Computed values

According to DFT-PBEsol, CdSnAsSb [I2_12_12_1, no. 24] has a cell volume per atom of 31.0 Å³/atom.

According to DFT-PBEsol, Ba2S3 [Cmc2_1, no. 36] has a static εr of 18.8.

According to revTPSS, delafossite PdCoO2 [R-3m] has a D(E) averaged from about 0.2 eV below to about 0.2 eV above EF of 0.156 states/eV per atom and a mean magnitude of the group velocity on the Fermi surface of 5.415 10⁵ m/s.

According to r²SCAN0, Au3NbTe4 [P-43m, no. 215] ((110)-plane biaxial strain: -2%) has a computed bandgap energy of 2.28 eV.